| formula | symmetry | method | mean atomic volume [Å³ per atom] |
|---|---|---|---|
| molybdenum vanadium gallium carbide MoVGaC | P-3m1, trigonal | PET-OMat-S (machine-learned potential) | 12.7 |